unpassivated a-InGaZnO4 surface, reaction ZrCl4 → ZrCl3* + Cl* (dissociative adsorption), computational cell spanning 1.16 nm^2 by r2SCAN+rVV10 (remark: one patch of a glass that a learned potential made) => TS bond length of the new Zr-O bond 2.00 angstrom, TS bond length of the new Cl-Ga bond 2.73 angstrom, TS bond length of the scissile Zr-Cl bond 3.25 angstrom